* In3GaSb4 (I-42m): r2SCAN+rVV10 electron mass (in the ab plane) 0.018 m_e, electron mass (along c) 0.019 m_e
* Mg2MnTaO6 (#1): r2SCAN+U electron mass (at 15° from [101]) 0.81 m_e, electron mass (at 19° from [10−1]) 1.1 m_e, electron mass (at 4° from the normal to the ac plane) 14 m_e
* SrSn2Se3 (#164): r2SCAN+rVV10 electron mass (in the ab plane) 0.19 m_e, electron mass (along c) 0.42 m_e
* C8H15ClN4O3 (#2): r2SCAN+rVV10 electron mass (at 8° from c) 3.2 m_e, electron mass (at 5° from a) 10 m_e
* CoMnWO6 (P-31c): r2SCAN+U electron mass (in the ab plane) 2.0 m_e, electron mass (along c) 6.3 m_e
* CsEuBrCl2 (#127): r2SCAN+rVV10 electron mass (in the ab plane) 0.83 m_e, electron mass (along c) 0.44 m_e
* KAgHfS3 (#11): r2SCAN electron mass (along b) 0.39 m_e, electron mass (at 7° from a) 1.4 m_e, electron mass (at 7° from the normal to the ab plane) 8.7 m_e
* C17H15BF2N2O2 (#2): r2SCAN+rVV10 electron mass (at 6° from [1−1−1]) 13 m_e, electron mass (at 23° from [111]) 23 m_e
* LiIn(CN2)2 (#60): r2SCAN electron mass (along a) 0.53 m_e, electron mass (along b) 2.1 m_e, electron mass (along c) 7.0 m_e
* Li3Ce2YSe6 (C2/m): r2SCAN electron mass (at 3° from the normal to the ab plane) 0.86 m_e, electron mass (along b) 0.99 m_e, electron mass (at 3° from a) 1.0 m_e
* (C12H14N2)Cl2 (#2): r2SCAN+rVV10 electron mass (at 22° from [110]) 1.3 m_e, electron mass (at 15° from [011]) 2.8 m_e, electron mass (at 20° from a) 4.6 m_e
* C6H14N4O6Zn (P-1): r2SCAN+rVV10 electron mass (at 17° from c) 2.5 m_e, electron mass (at 21° from the normal to the bc plane) 3.5 m_e, electron mass (at 6° from the normal to the ac plane) 4.6 m_e
* CrP2O8 (#15): r2SCAN electron mass (along b) 2.1 m_e, electron mass (at 8° from a) 5.4 m_e, electron mass (at 8° from the normal to the ab plane) 23 m_e
* Rb4CuAgP2 (C2/m): r2SCAN+rVV10 electron mass (at 9° from c) 0.27 m_e, electron mass (along b) 0.62 m_e, electron mass (at 9° from the normal to the bc plane) 0.72 m_e
* ZnAuF5 (#2): r2SCAN electron mass (at 7° from [1−1−1]) 1.8 m_e, electron mass (at 12° from [1−11]) 3.0 m_e, electron mass (at 22° from [110]) 20 m_e
* RbTl4Br5 (#71): r2SCAN+rVV10 electron mass (along b) 0.39 m_e, electron mass (along a) 0.40 m_e, electron mass (along c) 7.3 m_e
* C8H11NO7 (P-1): r2SCAN+rVV10 electron mass (at 4° from [111]) 1.8 m_e, electron mass (at 5° from a) 5.0 m_e, electron mass (at 4° from [01−1]) 20 m_e
* Cs2Rb2CdP2 (R-3m): r2SCAN+rVV10 electron mass (in the ab plane) 0.31 m_e, electron mass (along c) 0.32 m_e
* Ag2V2O7 (#12): r2SCAN electron mass (along b) 0.72 m_e, electron mass (at 4° from the normal to the ab plane) 2.4 m_e, electron mass (at 4° from a) 8.1 m_e
* zinc aluminum selenide (ZnAl2Se4) (#121): r2SCAN electron mass (in the ab plane) 0.21 m_e, electron mass (along c) 0.24 m_e
* Li7OF5 (#63): r2SCAN electron mass (along b) 0.77 m_e, electron mass (along a) 1.0 m_e, electron mass (along c) 1.5 m_e
* TlAl3S5 (#12): r2SCAN electron mass (along b) 0.55 m_e, electron mass (at 6° from c) 1.2 m_e, electron mass (at 6° from the normal to the bc plane) 2.7 m_e
* Ag3Hf2F14 (#2): r2SCAN electron mass (at 36° from the normal to the bc plane) 1.8 m_e, electron mass (at 36° from b) 12 m_e, electron mass (normal to the ab plane) 44 m_e
* C10H14MnO9 (P-1): r2SCAN+rVV10 electron mass (along b) 2.9 m_e, electron mass (at 3° from a) 21 m_e